Relaxed structures from a DFT study of interstitial Ti in MgZn7Se8 (F-43m)

They can include metastable forms and reference structures, such as a clean host or a free molecule. Learned potentials proposed many of the starting structures, and made any amorphous part.

A periodic cell (Mg8Se64TiZn56, charge +3, atomic moments summing to 0.9 μB), relaxed in r2SCAN:
129
Lattice="-11.4043 0 11.4043 0 11.4043 11.4043 -11.4043 11.4043 0" pbc="T T T"
Zn -2.853 2.851 0.02
Mg -5.7 5.696 0.003
Mg -11.407 11.404 0.005
Zn -8.505 5.708 2.841
Zn -5.707 8.506 2.839
Zn -11.4 8.601 2.842
Zn -8.601 11.4 2.841
Zn -2.853 0.018 2.852
Zn -5.687 2.851 2.852
Zn -0.019 2.851 2.852
Zn -2.853 5.685 2.851
Se -4.276 4.272 4.274
Se -7.127 7.127 4.284
Se -9.977 9.976 4.284
Se -12.833 12.829 4.274
Zn -8.507 2.84 5.706
Zn -2.853 2.851 5.683
Mg -11.381 5.72 5.721
Zn -5.694 5.693 5.69
Mg -0.001 5.695 5.697
Zn -2.842 8.508 5.703
Zn -14.262 8.598 5.703
Zn -8.554 8.554 5.706
Zn -11.414 11.412 5.691
Mg -5.72 11.379 5.72
Zn -8.597 14.259 5.7
Se -7.13 4.284 7.126
Se -4.287 7.128 7.124
Se -12.82 9.974 7.126
Se -9.976 12.817 7.123
Se -15.646 12.863 7.147
Se -12.867 15.643 7.147
Se -9.937 7.168 7.168
Se -7.168 9.936 7.168
Zn -5.711 2.839 8.501
Zn -2.841 5.71 8.499
Zn -14.266 11.397 8.501
Zn -11.398 14.263 8.499
Zn -11.398 2.839 8.606
Zn -14.264 5.707 8.605
Zn -8.554 5.707 8.553
Zn -11.4 8.553 8.553
Zn -5.707 8.554 8.552
Zn -8.553 11.4 8.551
Zn -2.84 11.398 8.605
Zn -5.707 14.263 8.603
Se -7.169 7.167 9.936
Se -9.936 9.935 9.935
Se -12.829 12.826 9.901
Se -15.682 15.679 9.898
Se -9.977 4.284 9.981
Se -12.819 7.126 9.981
Se -15.659 9.958 9.961
Se -4.287 9.976 9.98
Se -18.548 12.848 9.962
Se -7.128 12.816 9.979
Se -9.963 15.652 9.963
Se -12.854 18.543 9.963
Zn -17.304 11.203 11.203
Zn -14.257 14.254 11.159
Zn -11.214 17.293 11.208
Zn -8.601 2.841 11.401
Zn -11.414 5.691 11.416
Mg -5.723 5.721 11.382
Zn -14.264 8.505 11.402
Zn -8.554 8.552 11.399
Zn -2.845 8.6 11.402
Mg -11.381 11.379 11.383
Zn -5.694 11.413 11.415
Zn -8.506 14.261 11.402
Se -12.834 4.272 12.834
Se -9.978 7.125 12.82
Se -12.832 9.906 12.834
Se -18.548 9.96 12.849
Se -7.129 9.975 12.821
Se -15.67 12.835 12.819
Se -9.91 12.829 12.836
Se -4.276 12.83 12.833
Se -18.6 15.674 12.832
Se -12.838 15.667 12.816
Se -15.678 18.597 12.834
Se -15.646 7.147 12.865
Se -21.362 12.864 12.866
Se -7.151 15.642 12.866
Se -9.967 18.541 12.851
Se -12.868 21.359 12.867
Zn -8.601 5.704 14.261
Zn -11.401 8.503 14.264
Zn -5.707 8.6 14.264
Zn -14.252 11.19 14.254
Zn -8.505 11.399 14.265
Zn -17.32 14.255 14.253
Ti -14.253 14.255 14.253
Zn -11.188 14.254 14.255
Zn -14.255 17.321 14.254
Se -12.865 7.146 15.646
Se -7.149 12.862 15.647
Se -21.358 15.641 15.643
Se -15.644 21.357 15.644
Se -15.675 9.908 15.671
Se -9.964 9.959 15.66
Se -18.595 12.828 15.671
Se -12.834 12.834 15.687
Se -15.667 15.665 15.692
Se -9.907 15.675 15.675
Se -18.545 18.54 15.658
Se -12.831 18.596 15.674
Mg -5.699 11.402 17.103
Zn -19.957 19.953 17.123
Zn -11.207 11.204 17.306
Zn -14.249 14.251 17.347
Zn -17.302 17.299 17.305
Se -12.852 9.959 18.549
Se -9.963 12.848 18.549
Se -18.547 15.653 18.546
Se -15.656 18.542 18.547
Se -15.678 12.826 18.606
Se -12.827 15.677 18.61
Se -21.352 18.558 18.562
Se -18.563 21.347 18.562
Zn -19.958 17.12 19.957
Zn -22.791 19.954 19.958
Zn -17.124 19.953 19.955
Zn -19.958 22.788 19.957
Se -12.865 12.863 21.365
Se -15.644 15.642 21.361
Se -18.563 18.558 21.351
Se -21.353 21.349 21.353
Zn -19.96 19.953 22.789

A periodic cell (Mg8Se64TiZn56, charge +4), relaxed in r2SCAN:
129
Lattice="-11.4043 0 11.4043 0 11.4043 11.4043 -11.4043 11.4043 0" pbc="T T T"
Mg -5.704 5.705 0
Zn -8.564 5.705 2.858
Se -4.316 4.315 4.229
Se -9.944 9.93 4.239
Se -7.127 7.132 4.264
Se -12.8 12.838 4.308
Zn -3.118 2.862 5.679
Zn -5.758 5.704 5.705
Zn -8.55 8.496 5.711
Zn -11.407 11.099 5.703
Ti -11.407 14.195 5.701
Se -7.148 4.28 7.122
Se -4.288 7.147 7.083
Se -7.145 9.925 7.131
Se -10.014 12.84 7.093
Se -12.792 15.585 7.087
Se -9.947 7.15 7.163
Se -12.871 9.93 7.167
Se -15.678 12.843 7.185
Zn -8.558 0.017 8.549
Zn -5.76 2.869 8.544
Zn -8.553 5.708 8.557
Zn -11.399 8.496 8.56
Zn -5.697 8.548 8.565
Zn -17.111 8.565 8.557
Zn -14.281 11.39 8.576
Zn -3.103 5.985 8.8
Zn -8.269 11.127 8.843
Zn -11.385 14.268 8.818
Se -15.637 15.619 9.932
Se -9.988 4.281 9.96
Se -12.847 7.132 9.983
Se -7.156 7.157 9.952
Se -9.977 9.921 9.967
Se -15.69 9.985 9.985
Se -4.276 9.978 9.975
Se -18.532 12.837 9.98
Se -12.889 12.842 9.974
Se -7.111 12.865 9.999
Se -9.934 15.718 10.017
Se -12.788 18.549 9.986
Zn -8.565 2.869 11.346
Zn -11.405 5.707 11.35
Zn -8.541 8.544 11.415
Zn -2.868 8.544 11.393
Zn -19.957 8.565 11.404
Zn -14.263 8.566 11.406
Zn -17.111 11.416 11.406
Mg -11.397 11.409 11.442
Zn -5.706 11.389 11.404
Mg -17.108 17.086 11.404
Zn -8.555 14.249 11.466
Zn -14.25 14.272 11.459
Zn -11.41 17.108 11.457
Se -12.879 4.315 12.792
Se -10.026 7.145 12.822
Se -15.668 7.181 12.847
Se -18.531 9.985 12.826
Se -7.135 9.978 12.835
Se -21.329 12.844 12.833
Se -15.685 12.837 12.828
Se -4.299 12.864 12.81
Se -12.827 15.684 12.848
Se -9.969 18.536 12.826
Se -12.836 21.326 12.842
Se -12.882 9.963 12.854
Se -9.952 12.868 12.879
Se -18.582 15.619 12.873
Se -7.164 15.663 12.863
Se -15.656 18.561 12.857
Zn -11.43 2.863 13.988
Zn -8.316 5.975 14.01
Zn -3.146 11.122 13.963
Zn -14.289 5.751 14.224
Zn -5.718 8.541 14.24
Zn -19.943 11.391 14.234
Zn -11.417 19.901 14.249
Zn -17.11 8.566 14.252
Zn -11.417 8.625 14.252
Zn -14.256 11.424 14.259
Zn -8.561 11.414 14.262
Zn -5.766 14.25 14.253
Zn -17.055 14.274 14.261
Zn -11.405 14.26 14.281
Zn -14.261 17.112 14.253
Se -12.909 7.212 15.603
Se -15.66 9.962 15.631
Se -18.54 12.843 15.622
Se -9.944 15.655 15.645
Se -12.867 18.553 15.648
Se -9.984 9.994 15.683
Se -12.834 12.834 15.68
Se -7.177 12.868 15.652
Se -21.424 15.584 15.72
Se -15.667 15.684 15.686
Se -18.529 18.546 15.723
Se -15.672 21.323 15.676
Mg -11.405 5.983 17.105
Zn -14.26 8.624 17.096
Zn -8.554 8.623 17.113
Mg -17.071 11.41 17.114
Zn -11.407 11.433 17.107
Mg -5.741 11.408 17.098
Zn -19.694 14.267 17.129
Zn -14.234 14.26 17.109
Zn -8.581 14.259 17.103
Zn -17.057 17.109 17.104
Mg -11.406 17.093 17.107
Zn -14.264 19.901 17.099
Se -12.831 9.994 18.53
Se -9.979 12.833 18.535
Se -15.688 18.536 18.546
Se -15.636 12.868 18.562
Se -18.497 15.719 18.579
Se -12.869 15.656 18.568
Se -21.308 18.616 18.608
Se -18.558 21.365 18.58
Zn -11.411 14.259 19.932
Zn -14.252 17.108 19.95
Zn -11.398 8.623 19.958
Zn -14.254 11.413 19.953
Zn -17.05 14.25 19.959
Zn -19.93 17.155 19.988
Se -12.863 12.868 21.336
Se -15.651 15.663 21.349
Se -18.551 18.584 21.367
Se -21.336 21.365 21.358
Zn -14.261 14.251 22.748
Mg -11.415 11.408 22.769

A periodic cell (Mg4Se32TiZn28, charge +4), relaxed in r2SCAN with forces of up to 0.32 eV/Å left:
65
Lattice="0 11.4043 0 -11.4043 0 0 0 0 11.4043" pbc="T T T"
Zn -8.555 2.838 0.039
Zn -11.373 5.714 0.035
Zn -8.56 8.531 0.024
Zn -2.847 8.537 0.039
Zn -5.741 11.351 0.04
Mg -5.827 5.821 0.131
Mg -11.277 11.262 0.136
Zn -2.853 2.823 0.322
Se -9.972 7.118 1.443
Se -7.14 9.951 1.447
Se -4.324 1.371 1.47
Se -9.94 1.462 1.47
Se -7.167 4.219 1.467
Se -1.39 4.301 1.464
Se -4.225 7.157 1.474
Se -1.475 9.928 1.477
Zn -11.373 2.839 2.86
Zn -5.737 2.842 2.858
Zn -8.558 5.691 2.863
Zn -2.845 5.723 2.863
Zn -11.395 8.533 2.862
Zn -5.717 8.53 2.869
Zn -8.567 11.372 2.862
Zn -2.853 11.367 2.862
Se -1.389 1.385 4.246
Se -7.173 1.462 4.234
Se -9.942 4.215 4.245
Se -4.307 4.302 4.244
Se -1.472 7.157 4.244
Se -4.228 9.929 4.242
Se -7.142 7.12 4.276
Se -9.978 9.957 4.28
Zn -2.865 2.827 5.411
Mg -11.278 5.819 5.579
Mg -5.84 11.262 5.572
Zn -8.559 2.833 5.673
Zn -5.734 5.716 5.674
Zn -8.564 8.53 5.7
Zn -2.851 8.537 5.675
Zn -11.382 11.366 5.681
Se -9.948 1.385 7.096
Se -7.162 4.297 7.09
Se -4.312 7.152 7.093
Se -1.394 9.935 7.099
Se -4.221 1.478 7.189
Se -1.488 4.208 7.193
Se -9.943 7.152 7.184
Se -7.175 9.927 7.178
Zn -11.11 2.828 8.574
Zn -6.011 2.835 8.566
Ti -2.852 2.842 8.559
Zn -8.552 5.719 8.554
Zn -2.867 5.987 8.569
Zn -11.376 8.537 8.562
Zn -5.738 8.539 8.555
Zn -2.874 11.088 8.558
Zn -8.561 11.365 8.556
Se -1.486 1.476 9.923
Se -4.217 4.203 9.925
Se -7.169 7.157 9.934
Se -9.938 9.927 9.936
Se -7.167 1.373 10.025
Se -9.94 4.301 10.014
Se -1.39 7.147 10.016
Se -4.319 9.923 10.025

A periodic cell (Mg4Se32TiZn28, charge +2, atomic moments summing to 1.6 μB), relaxed in r2SCAN with forces of up to 0.16 eV/Å left:
65
Lattice="0 11.4043 0 -11.4043 0 0 0 0 11.4043" pbc="T T T"
Zn -8.586 8.586 0.007
Mg -11.369 11.372 0.043
Se -4.235 1.468 1.425
Se -7.08 4.253 1.447
Se -1.464 4.252 1.433
Se -9.956 7.111 1.43
Se -7.103 9.965 1.428
Se -9.925 1.474 1.47
Ti -4.238 4.233 1.454
Se -4.247 7.085 1.456
Se -1.471 9.931 1.47
Zn -11.361 8.572 2.829
Zn -8.571 11.359 2.832
Zn -11.39 2.806 2.9
Zn -8.535 5.725 2.888
Zn -5.729 8.535 2.889
Zn -2.808 11.385 2.9
Zn -5.849 2.734 3.037
Zn -2.734 5.846 3.041
Se -9.921 4.234 4.23
Se -4.233 9.922 4.229
Se -7.229 1.374 4.323
Se -1.411 1.411 4.31
Se -4.255 4.261 4.29
Se -7.127 7.129 4.308
Se -1.37 7.233 4.319
Se -9.972 9.974 4.276
Zn -8.568 2.865 5.744
Mg -11.379 5.66 5.726
Zn -5.727 5.728 5.744
Zn -8.569 8.564 5.727
Zn -2.866 8.564 5.743
Zn -11.382 11.381 5.725
Mg -5.652 11.384 5.727
Zn -2.807 2.807 5.76
Se -9.96 1.418 7.13
Se -9.958 7.158 7.149
Se -7.154 9.96 7.141
Se -1.416 9.964 7.128
Se -4.239 1.473 7.202
Se -1.467 4.244 7.197
Se -7.111 4.274 7.152
Se -4.272 7.118 7.151
Zn -11.342 2.875 8.525
Zn -8.595 5.693 8.523
Zn -11.383 8.556 8.549
Zn -5.685 8.606 8.52
Zn -2.869 11.345 8.527
Zn -8.554 11.374 8.548
Zn -5.734 2.822 8.587
Zn -2.826 5.731 8.584
Se -1.346 1.357 9.843
Se -7.258 7.273 9.829
Se -9.951 9.953 9.944
Se -7.132 1.4 9.986
Se -4.235 4.236 10.048
Se -9.965 4.28 10.006
Se -1.405 7.138 9.984
Se -4.268 9.972 10.006
Zn -2.658 2.662 11.231
Mg -5.875 5.887 11.247
Zn -8.541 2.818 11.383
Zn -11.398 5.73 11.395
Zn -2.823 8.539 11.393
Zn -5.715 11.399 11.396

A periodic cell (Mg8Se64TiZn56, charge +3, atomic moments summing to 0.9 μB), relaxed in r2SCAN:
129
Lattice="-11.4043 0 11.4043 0 11.4043 11.4043 -11.4043 11.4043 0" pbc="T T T"
Ti -11.405 11.406 2.932
Se -4.297 4.293 4.242
Se -7.113 7.109 4.241
Se -9.962 9.957 4.273
Se -12.847 12.845 4.267
Zn -5.707 5.704 5.713
Zn -3.081 3.079 5.92
Zn -8.342 8.341 5.902
Zn -11.402 11.404 5.936
Se -7.134 4.269 7.122
Se -4.275 7.13 7.122
Se -9.971 7.14 7.174
Se -12.859 9.948 7.158
Se -7.144 9.97 7.175
Se -15.671 12.838 7.179
Se -9.947 12.86 7.158
Se -12.84 15.668 7.181
Zn -5.718 2.866 8.563
Zn -8.541 5.693 8.559
Zn -2.867 5.718 8.563
Zn -11.4 8.548 8.592
Zn -5.695 8.542 8.558
Zn -14.261 11.409 8.594
Zn -8.548 11.401 8.593
Zn -11.41 14.261 8.594
Se -7.159 7.157 9.943
Se -9.944 9.943 9.946
Se -12.863 12.862 9.949
Se -15.65 15.648 9.942
Se -10.017 4.283 9.955
Se -12.842 7.125 9.968
Se -15.685 9.966 9.969
Se -4.285 10.014 9.956
Se -18.53 12.793 9.96
Se -7.125 12.841 9.969
Se -9.968 15.683 9.969
Se -12.796 18.527 9.96
Zn -8.405 3.007 11.218
Zn -3.004 8.407 11.221
Zn -11.404 5.746 11.393
Mg -5.702 5.701 11.402
Zn -14.253 8.559 11.401
Zn -8.552 8.551 11.398
Zn -17.066 11.407 11.395
Mg -11.404 11.4 11.41
Zn -5.745 11.402 11.393
Zn -14.258 14.257 11.398
Zn -8.562 14.25 11.4
Zn -11.408 17.066 11.394
Se -12.863 4.306 12.791
Se -9.981 7.136 12.822
Se -15.65 7.158 12.846
Se -18.505 9.946 12.795
Se -7.138 9.979 12.821
Se -15.673 12.828 12.822
Se -4.307 12.861 12.79
Se -7.162 15.645 12.847
Se -12.83 15.671 12.822
Se -9.949 18.501 12.795
Se -12.867 9.941 12.854
Se -21.369 12.84 12.865
Se -9.945 12.863 12.853
Se -18.569 15.644 12.873
Se -15.644 18.568 12.873
Se -12.841 21.368 12.868
Zn -11.387 3.078 14.219
Zn -8.547 5.745 14.236
Zn -5.743 8.549 14.235
Zn -11.406 8.57 14.248
Zn -19.735 11.422 14.226
Zn -14.24 11.407 14.245
Zn -8.573 11.403 14.246
Zn -3.073 11.393 14.224
Zn -11.409 14.237 14.244
Zn -17.068 14.263 14.236
Zn -14.262 17.069 14.237
Zn -11.423 19.736 14.224
Zn -14.256 5.749 14.253
Zn -17.062 8.555 14.251
Zn -5.749 14.254 14.253
Zn -8.556 17.061 14.252
Se -12.86 7.17 15.639
Se -15.635 9.945 15.636
Se -7.173 12.857 15.638
Se -9.949 15.631 15.634
Se -9.978 9.974 15.672
Se -12.833 12.829 15.672
Se -18.532 12.888 15.666
Se -21.321 15.676 15.663
Se -15.684 15.682 15.673
Se -18.529 18.53 15.673
Se -12.889 18.532 15.664
Se -15.676 21.322 15.661
Mg -11.408 5.731 17.1
Zn -14.252 8.557 17.096
Zn -8.557 8.556 17.089
Mg -17.072 11.396 17.1
Zn -11.407 11.403 17.081
Mg -5.734 11.406 17.098
Zn -8.56 14.248 17.095
Zn -19.934 14.276 17.116
Zn -14.254 14.253 17.088
Zn -17.106 17.109 17.096
Mg -11.398 17.069 17.099
Zn -14.274 19.94 17.114
Se -12.83 9.979 18.516
Se -9.984 12.825 18.515
Se -18.525 15.688 18.527
Se -15.686 18.527 18.525
Se -15.653 12.875 18.55
Se -12.877 15.651 18.55
Se -21.339 18.559 18.551
Se -18.562 21.337 18.551
Zn -11.397 8.556 19.903
Zn -14.255 11.414 19.904
Zn -8.557 11.397 19.904
Zn -17.104 14.261 19.945
Zn -11.415 14.254 19.904
Zn -19.954 17.112 19.947
Zn -14.26 17.106 19.944
Zn -17.112 19.955 19.946
Se -12.892 12.888 21.308
Se -15.658 15.658 21.332
Se -18.556 18.555 21.336
Se -21.324 21.322 21.308
Mg -11.406 11.403 22.613
Zn -14.272 14.273 22.763
Mg -17.108 17.104 22.8
Zn -19.944 19.944 22.766

A periodic cell (Mg4Se32TiZn28, charge +3, atomic moments summing to 0.9 μB), relaxed in r2SCAN with forces of up to 0.24 eV/Å left:
65
Lattice="0 11.4043 0 -11.4043 0 0 0 0 11.4043" pbc="T T T"
Se -4.291 1.474 1.339
Se -1.385 4.264 1.346
Se -9.93 7.107 1.34
Se -7.15 10.027 1.344
Se -9.936 1.47 1.417
Se -7.156 4.246 1.421
Se -4.266 7.163 1.397
Se -1.431 9.965 1.403
Zn -8.549 0.037 2.803
Zn -2.837 0.252 2.797
Zn -5.729 2.849 2.804
Zn -11.373 2.858 2.801
Zn -2.866 5.451 2.8
Zn -8.554 5.671 2.803
Zn -5.979 8.546 2.806
Zn -11.132 8.555 2.806
Ti -2.847 8.552 2.792
Se -7.166 1.473 4.187
Se -9.936 4.241 4.184
Se -1.426 7.161 4.19
Se -4.255 9.953 4.18
Se -1.387 1.469 4.253
Se -4.31 4.245 4.261
Se -7.164 7.09 4.264
Se -9.937 10.022 4.256
Zn -11.379 0.032 5.675
Mg -5.791 0.097 5.738
Zn -8.551 2.859 5.666
Zn -2.842 2.858 5.675
Zn -5.727 5.676 5.683
Zn -8.543 8.568 5.676
Mg -11.298 5.612 5.75
Zn -2.843 8.553 5.892
Se -9.967 1.441 7.083
Se -4.228 1.471 7.109
Se -7.134 4.277 7.094
Se -1.465 4.25 7.115
Se -4.302 7.105 7.107
Se -9.933 7.186 7.111
Se -7.158 9.947 7.118
Se -1.394 10.019 7.102
Zn -8.544 0.023 8.506
Zn -2.846 0.036 8.504
Zn -11.387 2.866 8.504
Zn -5.704 2.854 8.509
Zn -8.555 5.71 8.509
Zn -2.844 5.687 8.509
Zn -11.373 8.567 8.502
Zn -5.718 8.567 8.509
Se -7.132 1.449 9.927
Se -1.46 1.477 9.884
Se -4.226 4.247 9.889
Se -9.959 4.277 9.922
Se -1.383 7.111 9.896
Se -7.167 7.19 9.888
Se -9.93 9.948 9.882
Se -4.293 10.023 9.898
Zn -2.842 8.562 11.117
Mg -11.298 0.107 11.249
Mg -5.808 5.609 11.244
Zn -5.718 0.039 11.329
Zn -2.834 2.868 11.327
Zn -11.368 5.687 11.327
Zn -8.548 8.578 11.332
Zn -8.55 2.862 11.362

A periodic cell (Mg4Se32TiZn28, charge +4), relaxed in HSE06:
65
Lattice="0 11.4043 0 -11.4043 0 0 0 0 11.4043" pbc="T T T"
Zn -8.562 2.864 0.006
Zn -2.855 8.563 0.008
Se -9.932 1.439 1.431
Se -7.185 4.291 1.425
Se -4.282 7.196 1.43
Se -1.43 9.943 1.427
Se -4.239 1.485 1.479
Se -1.488 4.238 1.485
Se -9.972 7.153 1.456
Se -7.156 9.97 1.459
Zn -8.568 0.005 2.857
Zn -11.174 2.855 2.863
Zn -5.969 2.858 2.861
Ti -2.865 2.862 2.861
Zn -8.563 5.713 2.852
Zn -2.872 5.958 2.869
Zn -5.718 8.56 2.855
Zn -0.01 8.563 2.852
Zn -2.864 11.164 2.86
Se -1.483 1.485 4.236
Se -4.242 4.242 4.239
Se -7.197 1.428 4.287
Se -9.93 4.285 4.278
Se -7.153 7.152 4.255
Se -1.433 7.195 4.28
Se -4.289 9.928 4.286
Se -9.972 9.97 4.257
Zn -8.566 2.858 5.713
Mg -11.384 5.738 5.724
Zn -8.562 8.559 5.723
Zn -2.858 8.561 5.715
Mg -5.735 11.387 5.732
Zn -2.865 2.858 5.966
Zn -5.965 5.963 5.962
Zn -11.157 11.153 5.968
Se -4.258 7.152 7.149
Se -4.29 1.428 7.194
Se -9.972 1.461 7.15
Se -7.153 4.258 7.15
Se -1.429 4.291 7.182
Se -9.948 7.175 7.173
Se -7.176 9.947 7.173
Se -1.462 9.971 7.153
Zn -2.86 0.005 8.566
Zn -5.718 2.858 8.563
Zn -0.009 2.864 8.559
Zn -8.562 5.724 8.559
Zn -2.855 5.713 8.559
Zn -11.401 8.558 8.561
Zn -5.726 8.559 8.559
Zn -8.562 11.398 8.559
Se -1.434 1.439 9.929
Se -4.281 4.286 9.926
Se -7.176 7.175 9.945
Se -9.947 9.947 9.944
Se -7.154 1.461 9.969
Se -9.97 4.261 9.967
Se -1.459 7.153 9.969
Se -4.26 9.97 9.969
Zn -2.866 2.855 11.171
Zn -11.16 5.963 11.156
Zn -5.97 11.154 11.154
Mg -5.726 5.739 11.382
Zn -8.564 8.558 11.397
Mg -11.383 11.397 11.38

A periodic cell (Mg4Se32TiZn28, charge +3, net moment 1 μB), relaxed in HSE06:
65
Lattice="0 11.4043 0 -11.4043 0 0 0 0 11.4043" pbc="T T T"
Zn -8.563 2.864 0.007
Zn -2.859 8.561 0.007
Se -9.932 1.442 1.439
Se -4.277 1.444 1.424
Se -7.185 4.286 1.433
Se -1.439 4.282 1.431
Se -9.976 7.148 1.449
Se -4.279 7.193 1.439
Se -1.434 9.939 1.433
Se -7.153 9.973 1.453
Zn -8.566 0.002 2.86
Zn -11.216 2.859 2.859
Zn -5.919 2.86 2.86
Ti -2.865 2.853 2.858
Zn -8.562 5.716 2.853
Zn -2.861 5.908 2.859
Zn -5.721 8.559 2.858
Zn -0.005 8.562 2.855
Zn -2.859 11.206 2.859
Se -7.193 1.436 4.278
Se -1.439 1.443 4.283
Se -9.93 4.282 4.273
Se -4.278 4.28 4.282
Se -7.15 7.149 4.265
Se -1.439 7.194 4.273
Se -4.284 9.932 4.278
Se -9.976 9.975 4.266
Zn -8.564 2.859 5.713
Mg -11.391 5.734 5.718
Zn -8.564 8.56 5.726
Zn -2.86 8.56 5.713
Mg -5.73 11.395 5.725
Zn -2.862 2.857 5.931
Zn -5.89 5.887 5.889
Zn -11.234 11.231 5.894
Se -9.972 1.454 7.146
Se -7.153 4.266 7.148
Se -4.267 7.153 7.146
Se -1.456 9.972 7.148
Se -4.286 1.434 7.195
Se -1.433 4.287 7.185
Se -9.953 7.174 7.172
Se -7.174 9.952 7.171
Zn -5.724 2.859 8.563
Zn -0.001 2.865 8.559
Zn -8.565 5.726 8.562
Zn -2.856 5.721 8.558
Zn -5.728 8.56 8.56
Zn 0.001 8.559 8.563
Zn -8.563 11.399 8.56
Zn -2.863 11.402 8.563
Se -1.436 1.441 9.924
Se -4.279 4.284 9.924
Se -7.174 7.174 9.949
Se -9.951 9.951 9.947
Se -7.152 1.454 9.974
Se -9.973 4.27 9.974
Se -1.452 7.151 9.974
Se -4.268 9.972 9.974
Zn -2.859 2.861 11.196
Zn -11.247 5.878 11.243
Zn -5.897 11.229 11.231
Mg -5.723 5.734 11.39
Zn -8.566 8.558 11.399
Mg -11.39 11.402 11.39

A periodic cell (Mg4Se32TiZn28, charge +2, net moment 2 μB), relaxed in HSE06:
65
Lattice="0 11.4043 0 -11.4043 0 0 0 0 11.4043" pbc="T T T"
Zn -5.745 0.037 0.036
Zn -8.546 2.814 0.029
Zn -2.867 2.844 0.005
Zn -0.055 5.721 0.031
Zn -2.827 8.531 0.039
Se -4.29 1.43 1.426
Se -7.171 4.26 1.447
Se -1.444 4.271 1.422
Se -9.983 7.126 1.42
Se -4.277 7.157 1.447
Se -7.146 9.96 1.415
Se -9.968 1.459 1.453
Se -1.466 9.96 1.452
Zn -8.543 0.035 2.81
Zn -2.865 0.006 2.843
Zn -5.74 2.824 2.82
Zn -0.029 2.843 2.845
Zn -8.602 5.664 2.84
Zn -2.837 5.725 2.813
Zn -0.053 8.535 2.815
Zn -5.689 8.579 2.839
Se -9.976 4.24 4.24
Se -4.207 4.201 4.188
Se -4.261 9.956 4.235
Se -10.076 10.072 4.181
Se -1.444 1.427 4.269
Se -7.171 1.453 4.255
Se -7.143 7.126 4.304
Se -1.478 7.161 4.253
Zn -5.581 5.532 5.54
Zn -8.743 8.677 5.5
Zn -0.054 0.03 5.72
Zn -8.603 2.837 5.667
Zn -2.839 2.818 5.719
Mg -0.015 5.694 5.684
Zn -2.88 8.57 5.673
Mg -5.716 11.384 5.691
Se -9.979 1.418 7.125
Se -4.279 1.451 7.147
Se -7.14 4.311 7.123
Ti -7.153 7.134 7.126
Se -4.361 7.133 7.133
Se -1.447 9.96 7.118
Se -1.475 4.261 7.15
Se -9.918 7.165 7.155
Se -7.165 9.854 7.162
Zn -2.827 0.039 8.517
Zn -0.05 2.82 8.524
Zn -5.689 2.831 8.582
Zn -2.875 5.667 8.573
Zn -0.038 8.573 8.578
Zn -8.593 11.385 8.565
Zn -8.731 5.515 8.686
Zn -5.508 8.716 8.74
Se -1.472 1.462 9.945
Se -7.164 7.172 9.863
Se -9.971 9.941 9.943
Se -7.15 1.415 9.954
Se -4.265 4.237 9.953
Se -1.45 7.122 9.959
Se -10.081 4.19 10.062
Se -4.183 10.087 10.075
Mg -0.016 0.009 11.398
Mg -5.712 5.696 11.385
Zn -8.596 8.567 11.401

A periodic cell (Mg4Se32TiZn28, charge +1, net moment 3 μB), relaxed in HSE06:
65
Lattice="0 11.4043 0 -11.4043 0 0 0 0 11.4043" pbc="T T T"
Zn -5.737 0.02 0.019
Zn -8.547 2.823 0.021
Zn -2.871 2.844 0
Zn -0.043 5.719 0.02
Zn -2.843 8.532 0.023
Se -4.289 1.422 1.421
Se -7.171 4.254 1.449
Se -1.443 4.271 1.418
Se -9.987 7.125 1.419
Se -7.144 9.968 1.419
Se -9.968 1.459 1.452
Se -4.271 7.16 1.454
Se -1.473 9.953 1.45
Zn -8.548 0.025 2.818
Zn -5.735 2.826 2.821
Zn -0.028 2.845 2.845
Zn -8.589 5.678 2.848
Zn -2.842 5.721 2.819
Zn -0.042 8.534 2.82
Zn -2.872 11.398 2.847
Zn -5.714 8.561 2.856
Se -7.173 1.456 4.246
Se -9.975 4.238 4.237
Se -4.221 4.21 4.2
Se -1.475 7.16 4.247
Se -4.266 9.949 4.241
Se -10.059 10.049 4.197
Se -1.445 1.421 4.266
Se -7.15 7.118 4.285
Zn -5.591 5.564 5.57
Zn -8.704 8.675 5.558
Zn -0.042 0.022 5.715
Zn -8.587 2.849 5.68
Zn -2.841 2.824 5.715
Mg -0.011 5.7 5.688
Zn -2.878 8.56 5.686
Mg -5.717 11.398 5.695
Se -9.986 1.423 7.121
Se -7.142 4.283 7.117
Ti -7.153 7.123 7.129
Se -4.308 7.12 7.126
Se -1.444 9.968 7.119
Se -4.269 1.457 7.152
Se -1.471 4.255 7.15
Se -9.949 7.162 7.153
Se -7.178 9.923 7.156
Zn -2.842 0.024 8.525
Zn -0.043 2.824 8.526
Zn -5.706 2.85 8.562
Zn -2.872 5.68 8.565
Zn -0.021 8.565 8.562
Zn -8.586 11.395 8.562
Zn -8.697 5.558 8.672
Zn -5.58 8.676 8.68
Se -1.475 1.459 9.944
Se -4.263 4.24 9.95
Se -7.175 7.163 9.924
Se -9.972 9.949 9.947
Se -7.145 1.422 9.963
Se -10.063 4.204 10.041
Se -1.444 7.125 9.964
Se -4.219 10.047 10.037
Mg -0.02 0.006 11.4
Mg -5.712 5.701 11.392
Zn -8.586 8.564 11.398
